Calculated properties

tantalum nitride (P-62m), vacancy-assisted Re migration, Ta-site species + V_Ta pair, chemical-potential range cut off by elemental precipitation or spontaneous vacancies, stability against other compounds not imposed / RPBE on r2SCAN geometries (remark: the same calculation in r2SCAN missed its lab check; may not be converged with the cell's size; diffusion in real samples may be far faster) / activation energy of diffusion with equilibrium vacancies, Ta-rich 5.33 eV / activation energy of diffusion with equilibrium vacancies, N-rich 3.36 eV
N on O's site in amorphous Ga-Zn oxide (Ga:Zn = 1:2), mean over sites / HISS (remark: a learned potential made the glass; not checked against measurements, and a related check on crystals missed; a single hole may be bound too weakly) / effective correlation energy U 0.48 eV
ruthenium(0001) carrying a quarter monolayer of oxygen in hcp hollows, (2×2), band of the symmetric C-H stretch of CH3 bonded to Si (3 modes per cell) at the reacting site after the step SiMe3(NMe2) → SiMe3* + NMe2*, in-plane cell area of 1.0 nm² / r2SCAN+rVV10 (remark: such values missed their lab check in r2SCAN+rVV10; the product may have lower forms) / harmonic vibrational frequency of the band's lowest mode 3000 1/cm / highest harmonic frequency in the band 3009 1/cm
dissociation of adsorbed AlH3(N(CH3)3) into adsorbed AlH3 and adsorbed N(CH3)3 on Al-terminated Ni2Al3(10-11) / harmonic transition-state theory on r2SCAN+rVV10//rev-vdW-DF2 (remark: the same calculation in rev-vdW-DF2 missed its lab check on barriers; the barrier may be too low, as DFT didn't follow the whole path) / log10 kf(200 °C) in s⁻¹ 1.8 / log10 kf(300 °C) in s⁻¹ 3.9 / log10 kf(400 °C) in s⁻¹ 5.4 / lg(k_rev/s⁻¹) at 300 °C, site-normalised, unit coverages 4.6 / log10 of the reactive uptake coefficient per gas-surface collision at T = 300 °C 0.0
4H-silicon carbide (P6_3mc), Ga–vacancy defect pair (GaSi–VC), 4H polytype, charge 0, spin 1/2, on the hexagonal site of Si and the quasi-cubic site of C, about Cs symmetry, nucleus: Si with 4 C at 1.88 to 1.91 Å, 3.05 Å from the atom with the most spin / HSE06 hybrid DFT (remark: the isotropic part lacks core polarization) / ²⁹Si isotropic hyperfine coupling constant -21.5 MHz / anisotropic part b of the silicon-29 hyperfine interaction (where A∥ = a + 2b) -2.47 MHz
Ar at the Σ11 (332)[1-10] symmetric tilt grain boundary in bcc Mo, one solute atom per 0.93 nm² / DFT (PBEsol) (remark: only its sign in r2SCAN was checked against measurements) / solute-induced change in the work of separation per solute atom in the Rice-Wang model, solute staying where cleavage leaves it (negative = embrittling) -5.15 eV
α-cristobalite SiO2(101) surface with 4.9 single silanol groups per nm², band of the umbrella of CH3 bonded to N (one mode per cell) at the reacting site before the step O-Hf(C5H5)(NMe2)(OH)* + H2O → O-Hf(C5H5)(OH)2* + HNMe2 (earlier: HfCp(NMe2)3 binds at O-H and loses NMe2 as HNMe2, then H2O replaces the grafted group's NMe2 with OH, releasing HNMe2), in-plane cell area of 1.6 nm² / DFT (PBEsol) (remark: not checked against measurements) / out-of-plane IR intensity per cell 0.0 km/mol
a-InGaO (In:Ga = 3:1), O atom (bonded to 3 In and 1 Ga; 2.94 Å from the defect) at an O vacancy holding one H (charge -1; as H on metal; the missing O was bonded to 3 In and 1 Ga; nearest metals In at 2.1 Å, In at 2.2 Å, Ga at 2.5 Å, In at 2.7 Å and In at 3.6 Å) / r2SCAN meta-GGA (remark: such values missed their lab check; a learned potential made the glass; it may ionize in a larger cell; metals trap two of the electrons, and in HSE06 such forms are almost never as stable as charge +1) / C_Q(¹⁷O) 2.11 MHz / EFG tensor asymmetry 0.72
clean Y2O3(111) surface of the bixbyite phase, reaction Y* + 3 HCl(g) + PEt3(g) → Y vacancy holding 3 H + YCl3(PEt3)(g) at a top Y atom (originally bonded to 5 O), surface area of 1.94 nm² per cell / ωB97M-V//r2SCAN+rVV10 (remark: not checked against measurements) / ΔE_rxn per atom removed (overall reaction) -1.63 eV
reaction Cu(CF3C(O)CC(CF3)O)(hfac)* → Cu(hfac)* + CF3C(O)CC(CF3)O* on Al/Cu-terminated η2-CuAl(001) (axes b < c < a), hfac: hexafluoroacetylacetonate / RPBE//rev-vdW-DF2 (remark: this method puts whole depositions too far uphill) / surface reaction energy ΔE, each adsorbate in its own cell -0.69 eV
non-crystalline In–Ga–Zn oxide with [In]:[Ga]:[Zn] = 5:1:6, O atom (bonded to 2 In and 2 Zn; to 2 In and 1 Zn without the defect; 3.82 Å from the defect) at an O vacancy with one H 2.5 Å away (charge -1; as H on metal; the missing O was bonded to 2 In and 2 Zn; the metals nearest to the vacant site are In at 1.6 Å, In at 1.9 Å, In at 2.5 Å, Zn at 2.5 Å and Zn at 2.8 Å) / r2SCAN meta-GGA (remark: such values missed their lab check; a learned potential made the glass; it may ionize in a larger cell; metals trap two of the electrons, and in HSE06 such forms are almost never as stable as charge +1; includes a lasting rearrangement of the glass) / C_Q(¹⁷O) 2.18 MHz / EFG tensor asymmetry 0.57
zinc blende boron phosphide (F-43m), H dopant on a P site (HP), charge state +2, off-center H, free-carrier scattering neglected, defect concentration 1×10²⁰ cm⁻³ / r2SCAN + T-matrix and Boltzmann transport (remark: this method missed its lab check on dopants that give free carriers) / mean phonon scattering rate at 1.5 THz due solely to defect-induced IFC changes 0.37 ns⁻¹ / mean phonon scattering rate at 2 THz due solely to defect-induced IFC changes 1.3 ns⁻¹ / mean phonon scattering rate at 3 THz due solely to defect-induced IFC changes 16 ns⁻¹ / mean phonon scattering rate at 4 THz due solely to defect-induced IFC changes 86 ns⁻¹ / mean phonon scattering rate at 6 THz due solely to defect-induced IFC changes 190 ns⁻¹ / mean phonon scattering rate at 8 THz due solely to defect-induced IFC changes 200 ns⁻¹
zinc oxide, Ag–vacancy defect pair (AgZn–VO), net magnetization 1 μB (q = +2), 0 μB (q = +1) / r2SCAN meta-GGA (remark: one charge would lose its carrier to a band; such values missed their lab check) / lattice relaxation energy in charge state +1, starting from the relaxed structure of charge state +2 0.79 eV
rhodium metal (110) surface (Fm-3m), unreconstructed surface / r2SCAN+rVV10 on rescaled PBEsol geometries (remark: not checked against measurements) / γ_surf 3.01 J m⁻²
a-InGaO (In:Ga = 2:1), O atom (bonded to 4 In at 2.13 to 2.23 Å), non-defective cell, melt-quench realization 8 / r2SCAN with semicore states (remark: such values missed their lab check; a learned potential made the glass) / C_Q(¹⁷O) -1.55 MHz
aqueous etch step in which HF2⁻ breaks the Si-O bond of the Si(CH2CH2CF3)(CH3)2-OSiH3 cluster (a model for a silylated oxide or low-k layer), with 3 extra explicit water molecules and 1 M etchant, via an associative route / LC-ωPBE-D3(BJ)/SMD//B3LYP-D4 (remark: this method missed its lab check; the change with temperature is unreliable) / log10 of the Eyring rate constant per bond (s⁻¹) at 80 °C and 1 M etchant -2.5
W_Hf near the amorphous HfO2/WS2 monolayer heterointerface, z = 2.8 Å into a-HfO2 (z = 0 at interface 1), bonding neighbors: 6 O / HSE06+D3(BJ) (remark: one site in one model; this method missed its lab check) / A_iso(183W) of the atom with the highest spin population, q = +1 -142.6 MHz
c-indium(III) oxide, Ga–vacancy defect pair (GaIn–VIn), at In sites with 6 O neighbors (average 2.19 Å) and 6 O neighbors (average 2.19 Å), spin moment 1 μB in the 0 charge state and 0 μB in the -1 charge state / HSE06 hybrid DFT / (0/-) thermodynamic transition level above the valence band edge 2.21 eV / (0/-) thermodynamic transition level below the conduction band edge 0.40 eV
bilayer heterojunction with a HfS2 top layer and a polar CuBiP2S6 bottom layer, √3×√3 HfS2 on the Cu side of the 1×1 polar layer, rotated 30°, polar layer strained to match and polarized toward the interface / rev-vdW-DF2 (remark: not checked against measurements; this method probably binds layers somewhat too strongly) / interlayer binding energy 18.58 meV/Å^2
XeF2/Ge(100)-(2×1) with OH and H on opposite ends of each dimer and every OH on the same side of the row, adsorbed as the whole molecule, 0.78 per square nanometre / r2SCAN+rVV10 (remark: at best metastable, as a reacted form is lower in r2SCAN+rVV10) / net QTAIM charge of the adsorbate -0.02 e / vacuum-level change caused by the adsorbate 0.15 eV
amorphous InGaZnO4 with a surface OH density of 6.9 nm⁻², band of the symmetric C-H stretch of CH2 bonded to C and N (2 modes per cell) at the reacting site before the step O-H* + O-SiH2(NEt2)* → (O)2SiH2* + HNEt2 (earlier: SiH2(NEt2)2 binds at O-H and loses NEt2 as HNEt2), in-plane cell area of 1.2 nm² / DFT (PBEsol) (remark: such values missed their lab check in r2SCAN+rVV10; one small patch, and a learned potential made the glass) / harmonic vibrational frequency (intensity-weighted average) 2916 1/cm
reaction Ti(C6H6)2* → Ti(cyclo[CCHCHCHCHCH])(C6H6)* + H* on Si-terminated C54-TiSi2(111) precovered with 5.5 I per nm², in-plane cell area 1.82 nm² / harmonic transition-state theory on RPBE//rev-vdW-DF2 (remark: the barrier may be too low, as DFT didn't follow the whole path; any barrier to entering the layer is left out; may be too fast, as any rise to the separated fragments isn't counted) / log10(reaction probability per collision from the gas) at 300 °C, site blocking by the layer ignored -22.8
exchange reaction ReF6(g) + Zn(C2H5)2(g) → Re(C2H5)F5(g) + Zn(C2H5)F(g) / r2SCAN-D4//ωB97X-D3(BJ) (remark: not checked against measurements; strong spin-orbit coupling is left out) / activation enthalpy at 298 K relative to the separated reactants on the doublet surface 23.7 kJ/mol
a-InGaO (In:Ga = 1:1), O atom (bonded to 3 In; to 2 In and 1 Ga without the defect; 3.07 Å from the defect) at interstitial H (charge -1; as a hydroxyl; nearest metals Ga at 2.3 Å, Ga at 2.5 Å, In at 2.5 Å, In at 3.2 Å and In at 3.2 Å) / HSE06 on r2SCAN geometries (remark: such values missed their lab check; a learned potential made the glass; metals trap two of the electrons, and in HSE06 such forms are almost never as stable as charge +1; includes a lasting rearrangement of the glass) / C_Q(¹⁷O) 2.57 MHz
surface reaction Ta(CH3)3Cl2(a) → Ta(CH2)(CH3)2Cl2(a) + H(a) on the Al termination of Al3Ta(110) in the presence of 17.2 preadsorbed Al atoms per nm², in-plane cell area 1.4 nm² / rev-vdW-DF2 (remark: the barrier may be too high, as the path starts above the reactants' lowest state; a lower path, on which other bonds change too, may exist) / C-H bond length in the transition state (breaking bond) 1.62 Å / magnitude of the TS imaginary frequency with the slab atoms held fixed 1040 1/cm / Q_ads^TS (Bader, net) -1.54 e / ZPE correction to Ea,fwd -0.18 eV
H interstitial impurity inside a free-standing octahedral (1T) PtS2 monolayer / r2SCAN+rVV10 (remark: the same atoms are lower as another defect; such values missed their lab check) / (+/0) thermodynamic transition level above the valence band edge 0.11 eV / (+/0) thermodynamic transition level below the conduction band edge 1.95 eV / (+1/0) transition level referenced to vacuum -6.57 eV / (0/-) thermodynamic transition level above the valence band edge 1.45 eV / (0/-) thermodynamic transition level below the conduction band edge 0.61 eV / (0/-1) transition level referenced to vacuum -5.23 eV
nickel monosilicide (Pnma), freestanding (001) thin film (t = 1.11 nm), 16 atomic planes, both surfaces ending in Si 0.59 Å above the adjacent Ni plane as cut, ordered F overlayer adsorbed on the upper surface at 5.9 atoms nm⁻², current in the [010] direction at 300 K, from atomic-sphere projections / r2SCAN meta-GGA / ballistic conductance fraction on the F adatoms 0.8 % / fraction of the ballistic conductance carried by layer 1 from the top (Si) 2.4 % / fraction of the ballistic conductance carried by layer 2 from the top (Ni) 11.5 % / fraction of the ballistic conductance carried by layer 3 from the top (Ni) 8.0 % / fraction of the ballistic conductance carried by layer 4 from the top (Si) 2.2 % / fraction of the ballistic conductance carried by layer 5 from the top (Si) 2.3 %
a single Sn adatom on monolayer 1T-HfS2, unreacted with the surface / HSE06+D3(BJ)//r2SCAN+rVV10 (remark: the same calculation in r2SCAN+rVV10 missed its lab check; the program warned about an electronic state) / adatom adsorption energy vs. free atom, sign chosen so that positive means bound 1.93 eV
polar orthorhombic (Pca21) Hf0.25Zr0.75O2 with La on 12.5% of the cation sites and compensating vacancies on 3.12% of the O sites, stress-free, one quasi-random Zr21Hf7La4O62 cell, lowest unconstrained path found for polarization reversal in 32 formula units / DFT (PBEsol) (remark: not checked against measurements; the polar phase is strongly distorted) / energy barrier to polarisation reversal, ΔEb 60.5 meV per formula unit
vanadium disilicide (P6_222), C40-structured / DFT (PBEsol) / lattice parameter a 4.525 Å / unit cell dimension c 6.324 Å [measured: a = 4.571, c = 6.372 Å]
rutile titanium dioxide, Cr dopant on a Ti site (CrTi), charge +1, spin 1/2, about C1 symmetry, nucleus: Cr with 6 O at 1.62 to 2.25 Å, part of the defect and with the most spin / PBEsol on HSE06 geometries (remark: transition-metal guests' couplings missed their lab check; the orbital term is left out, and may be large) / ⁵³Cr isotropic hyperfine parameter a 25.6 MHz / b(⁵³Cr) (hyperfine convention A∥ = a_iso + 2b) 25.3 MHz
an O vacancy with added N near the interface of amorphous HfO2 on amorphous Al2O3, 0.1 Å into the amorphous Al2O3 from interface 1 / HSE06 hybrid DFT (remark: one site in one model; the defect moves or rebonds away from this site; a lower structure may be missing; includes a wider rearrangement of the stack; not checked against measurements) / energy released on binding a free N atom, with the defect in charge state +2 both before and after 1.64 eV / binding energy Eb referenced to an isolated N atom, positive for a bound state, for the Fermi level at the middle of the amorphous HfO2 band gap 2.90 eV